First-principles data

CCSD(T) with measured sublimation enthalpies gives the reaction Mo(PhEt)2(g) + 16 H2O2(g) → Mo(s) + 16 CO2(g) + 26 H2(g) (PhEt: ethylbenzene) a reaction enthalpy at 298 K of -44.41 eV.